| formula | case | theory | remark | standard Gibbs energy change at 25 °C [kJ/mol] |
|---|---|---|---|---|
| aqueous conversion of [Hf(C4H4O5)(H2O)5]²⁺ (dodecahedral, singlet, ligand bound by 1 alcohol O and 2 carboxyl O, protonated at carboxyl O) to [Hf(C4H4O5)(H2O)6]²⁺ (dodecahedral, singlet, ligand bound by 1 alcohol O and 1 carboxyl O, protonated at carboxyl O) | balanced by liquid water; ligand, in any protonation state: L-malate | PBE0-D3(BJ)/SMD//B3LYP-D4 with no outer waters | not checked against measurements | 0.2 |
| aqueous conversion of [Co(NO3)3(H2O)3]⁻ (octahedral, quartet, ligand bound by 3 O) to [Co(NO3)3(H2O)2]⁻ (capped trigonal prismatic, quartet, ligand bound by 5 O) | balanced by liquid water; ligand, in any protonation state: nitrate | r²SCAN-D4/SMD//B3LYP-D4 with no outer waters | not checked against measurements | -3.3 |
| aqueous conversion of [Cr(C2H6NO)(H2O)4]²⁺ (octahedral, quartet, ligand bound by 1 alcohol O and 1 amine N) to [Cr(C2H7NO)(OH)(H2O)3]²⁺ (octahedral, quartet, ligand bound by 1 alcohol OH and 1 amine N, protonated at coordinated alcohol O) | balanced by liquid water; ligand, in any protonation state: ethanolamine | ωB97M-V/SMD//B3LYP-D4 with 12 explicit outer waters and a learned potential's vibrations | not checked against measurements; unsure by about 10 kJ/mol | 17.0 |
| aqueous conversion of [Ta(C6H12NO3)(OH)2] (distorted octahedral, singlet, ligand bound by 3 alcohol O and 1 amine N) to [Ta(C6H12NO3)(OH)2(H2O)] (pentagonal bipyramidal, singlet, ligand bound by 3 alcohol O and 1 amine N) | balanced by liquid water; ligand, in any protonation state: triethanolamine | ωB97M-V/SMD//B3LYP-D4 with no outer waters | not checked against measurements | 23.9 |